HISS+SOC run on Ir2ZnAl (space group Fm-3m) finished: calculated bandgap = 0.00 eV
HSE run on TiSnPtSe6 (space group P312), ultrathin sheet, number of layers: 1 finished: calculated minimum direct energy gap = 1.369 eV
GGA-PBEsol run on La2OSe2 (space group Cmc21) finished: electron effective mass m* = 0.58 m_0
HSE run on ordered AlAs0.75Sb0.25 (space group Cm) finished: calculated maximum bandgap in the neighbourhood of the Fermi energy = 1.817 eV, calculated energy separation between the highest filled and lowest empty states = 1.817 eV
DFT-LDA run on CoGe (space group Pnma) finished: average DOS within approximately ±0.2 eV of the Fermi level = 0.814 states/eV per atom
r²SCAN run on cubic SrTiO3 (space group Pm-3m), Ca substituting for Sr, 1 in 8 (remark: doubtful: the cell's symmetry or starting geometry may have kept it from a lower structure) finished: cell parameter a = 3.900 Å, average bond length at the dopant site (12 nearest neighbors) = 2.737 Å, change in average atomic volume = -0.515 %
GGA-PBEsol run on BaZnGa (space group P-6m2), neutral Ga vacancy, 24-atom cell finished: average DOS within approximately ±0.4 eV of the Fermi level = 0.823 states/eV per atom
SevenNet-0 (machine-learned potential) run on Hf3TiN (space group Pm-3m) finished: longitudinal acoustic velocity (polycrystalline average) = 4.660 km/s, S-wave velocity of the polycrystalline material = 2.105 km/s, Debye temperature from elastic wave velocities = 269.4 K
GGA-PBEsol run on Zr2Si (space group I4/mcm), Sb_Zr, on 1 of 16 sublattice sites finished: cell parameter a = 6.574 Å, lattice constant c = 5.242 Å, average bond length at the dopant site (15 nearest neighbors) = 3.218 Å, change in average atomic volume = 0.128 %
MACE-MPA-0 (machine-learned potential) run on Mg3Mn2SnBr18 (space group P-1) finished: volume = 28.7 Å³/atom
r²SCAN run on Nb12PtSn3 (space group Pmmm) finished: average DOS within approximately ±0.4 eV of the Fermi level = 0.975 states/eV per atom
HSE run on SrMg2PtIn(100) (space group I4mm), 6.6 Å thick film finished: workfunction = 3.33 eV